crystal & space group & system & method & remark & result \\
\hline
Mg2Hg3S4Se & I-4m2 & - & TASK & - & conduction-band effective mass 0.22 mₑ \\
monoclinic K2BaPb2Te4 & C2/m & - & PET-OMat-S (machine-learned potential) & - & lowest ω_opt(Γ) (< 0 if imaginary) 29.41 cm^-1 \\
Sc5AlGaN7 & R3m & -1% biaxial strain in the (0001) plane & MACE-MPA-0 (machine-learned potential) & - & V/N 10.6 Å^3/atom \\
HfTiRh6 & P4/mmm & -1.2% biaxial strain in the (001) plane & HSE06 & - & V/N 14.1 Å^3/atom \\
monoclinic HfSnPt2S8 & P2/m & under biaxial strain of +2% in the (001) plane, other dimensions fixed & rVV10 & - & calculated electronic band gap 0.00 eV \\
monoclinic Sc4PAsBi2 & P2/m & under biaxial strain of -3% in the (010) plane, other dimensions fixed & r2SCAN & - & density of states within about 0.2 eV of the Fermi energy 0.202 states/eV per atom; E_strained − E_unstrained 27.02 meV/atom; average in-plane stress (σxx + σyy)/2 (tensile > 0) -6.531 GPa \\
monoclinic Mg2TaN3 & C2/c & - & HSE06 & - & lattice parameter a 9.450 Å; cell parameter along the b axis 6.153 Å; c-axis lattice parameter 5.672 Å; ρ 6.160 g/cm^3; mean nearest-neighbour distance 2.005 Å; β (conventional cell) 117.4 deg \\
hexagonal MoReS4 & P-6m2 & - & rev-vdW-DF2 & - & spin polarization P close to the Fermi level 12.73 %; largest on-site spin moment 0.326 Bohr magnetons \\
tetragonal RbScHf2O6 & P4/mmm & at the lattice parameters of RbAlHf2O6 & PBEsol & - & mean nearest-neighbour distance 2.098 Å; avg. NN distance at the Sc site (4 neighbors) 1.985 Å \\
cubic Ba6ZrO8 & Fm-3m & - & HSE06 & - & calculated minimum direct energy gap 4.031 eV \\
BaCrSe3 & Pm-3m & - & PET-OMat-S (machine-learned potential) & not the ground state & bulk modulus B0 49 GPa \\
triclinic Pd2TeSeS2 & P1 & under biaxial strain of +1% in the (001) plane, other dimensions fixed & r2SCAN & - & mean nearest-neighbour distance 2.342 Å; min. Te–1NN distance 2.436 Å; distance from Te to its farthest first-shell neighbor 2.595 Å \\
tetragonal TiPt8 & I4/mmm & under uniaxial strain of -3% in the [110] direction & MEAM (force field) & - & E_strained − E_unstrained 6.265 meV/atom; uniaxial stress σ (positive in tension) -4.187 GPa \\
In3GaTeSe2S & Pm & - & HSE06+D3 & - & calculated electronic band gap 1.39 eV \\
Mg4CdS3Se2 & R3m & - & HSE06 & - & calculated electronic band gap 2.13 eV \\
monoclinic CoRu5Sn6 & C2/m & biaxial ε∥ = -1.2%, (001) plane & HSE06 & - & calculated electronic band gap 0.00 eV \\
tetragonal NbRu5CoAl5 & I-4m2 & pressure: 12 GPa & r2SCAN & - & density of states within about 0.4 eV of the Fermi energy 0.491 states/eV per atom \\
alpha-Ta2C & - & under biaxial strain of -4.5% in the (10-10) plane, other dimensions fixed & r2SCAN & - & mean nearest-neighbour distance 2.122 Å; min. C–1NN distance 2.122 Å; distance from C to its farthest first-shell neighbor 2.172 Å \\
monoclinic Sn3Hg3Se2Te4 & Cm & - & rev-vdW-DF2 & - & density of states within about 0.4 eV of the Fermi energy 0.401 states/eV per atom \\
orthorhombic Ta4VPd & Amm2 & under uniaxial strain of +1% in the [100] direction & SOGGA & - & V/N 16.3 Å^3/atom \\
Sr2ZnPBi & Cmc21 & - & r2SCAN & - & ΔHf -0.95 eV per atom \\
trigonal VCrMo2C2N2 & P-3m1 & - & MACE-MPA-0 (machine-learned potential) & without LO-TO splitting & top zone-centre optical mode 636 cm^-1 \\
In2Ni3As & R-3m & - & HSEsol & - & calculated electronic band gap 0.00 eV \\
NbCu3Al & Cmcm & +0.75% uniaxial strain along [001] & r2SCAN & - & V/N 13.5 Å^3/atom \\
monoclinic CaCd2S3 & C2/m & - & PBEsol & - & calculated electronic band gap 1.58 eV \\
orthorhombic V2TaNbO8 & Pnc2 & pressure: 12 GPa & MACE-MPA-0 (machine-learned potential) & - & V/N 10.8 Å^3/atom \\
C18H10S4 & P-1 & at 4 GPa & r²SCAN+D3(BJ) & - & V/N 9.9 Å^3/atom \\
monoclinic C6H8P2 & P21/c & - & r²SCAN+D4 & - & calculated minimum direct energy gap 1.510 eV \\
hexagonal SrGa2 & P6/mmm & - & LDA & - & calculated electronic band gap 0.00 eV \\
orthorhombic Cs2CdTe2 & Ibam & - & LDA & doubtful: it includes the strain energy of another functional's geometry & ΔHf -0.95 eV per atom \\
monoclinic Ru3Ni3Ge2Si2 & Cm & - & r2SCAN & - & density of states within about 0.2 eV of the Fermi energy 0.659 states/eV per atom \\
monoclinic FeCo2S4 & C2/m & - & LDA & doubtful: it includes the strain energy of another functional's geometry & ΔHf -0.69 eV per atom \\